Calculated properties

At the rSCAN level, a two-dimensional structure of AsP (isotropic in-plane strain of +0.75%) shows a VBM depth below vacuum of 4.85 eV. According to PBEsol, a two-dimensional structure of CaCdCl4 (with the lattice vectors of CaZnCl4) has a VBM depth below vacuum of 7.95 eV. At the BLYP level, a two-dimensional structure of Sc2Se2Te (isotropic in-plane strain of +0.75%) (remark: doubtful) shows a VBM depth below vacuum of 5.34 eV. According to HSE06@PBE, a two-dimensional structure of InSbSeTe2 (isotropic in-plane strain of +6%) (remark: doubtful) has a VBM depth below vacuum of 5.85 eV. At the LDA level, a sheet of BiGaSe2Te (remark: doubtful) shows a VBM depth below vacuum of 5.85 eV. At the r²SCAN level, a two-dimensional structure of SnPtS2Se2 (in-plane uniaxial ε = +1%, ⊥ shortest lattice translation) (remark: doubtful) shows a VBM depth below vacuum of 5.73 eV. According to revPBE, a two-dimensional structure of HfSn2Se6 (isotropic in-plane strain of +0.75%) has a VBM depth below vacuum of 5.70 eV. According to PBE, a two-dimensional structure of HfSnSSe3 (isotropic in-plane strain of +1.5%) (remark: doubtful) has a VBM depth below vacuum of 5.89 eV. At the PBEsol level, a two-dimensional structure of tin dioxide (SnO2) (with the lattice vectors of PtO2) shows a VBM depth below vacuum of 8.64 eV. At the HSE06 level, a two-dimensional structure of lead selenide (PbSe) (in-plane uniaxial ε = -1%, ⊥ shortest lattice translation) shows a VBM depth below vacuum of 4.60 eV. According to PBE, a two-dimensional structure of ordered GaTe0.5Se0.5 (isotropic in-plane strain of +0.5%) (remark: doubtful) has a VBM depth below vacuum of 5.67 eV. At the rSCAN level, a sheet of SnO (remark: doubtful: it relaxed to a cell whose proportions differ from the given one's by over 8%) shows a VBM depth below vacuum of 5.73 eV.